Compound	Case	Theory	Remark	Electric quadrupole coupling constant C_Q of the O-17 nucleus [MHz]	Asymmetry parameter of the nuclear quadrupole interaction
InGaZnO4 (amorphous)	O atom (neighbours Zn at 1.98 Å (which has 4 O), In at 2.08 Å (5 O), In at 2.13 Å (4 O), Ga at 2.32 Å (4 O); 2.23 Å from the defect) at an O vacancy (charge 0; the missing O was bonded to 1 In, 2 Ga and 1 Zn; nearest metals Ga at 1.5 Å, Ga at 1.7 Å, Zn at 2.2 Å, In at 2.4 Å and Ga at 3.5 Å)	r2SCAN	such values missed their lab check; a learned potential made the glass	4.18	0.42